First-principles data

Formula; Case; Theory; Remark; Harmonic frequency ω [1/cm]
corundum (alumina); O self-interstitial adjacent to a C-on-Al substitution, charge +2, C1 symmetry, local vibrational mode: the 3rd highest of 5, shared by the defect's O and C; HSE06 at r2SCAN's lattice; its lab check passed, but had no case like this; 1134